the reaction 2 Mo((CH3)3CN)2(N(CH3)2)2(g) + 29/2 (CH3)2NNH2(g) → Mo2N(s) + 36 CH2NH(g) + 17 CH4(g)
functional: RPBE//rev-vdW-DF2
remark: this method missed its lab check, putting depositions too far uphill
electronic reaction energy: 6.13 eV
reaction free energy with each gas at 1 bar (200 °C): -25.50 eV
reaction free energy with each gas at 1 bar (300 °C): -31.29 eV
reaction free energy with each gas at 1 bar (400 °C): -37.00 eV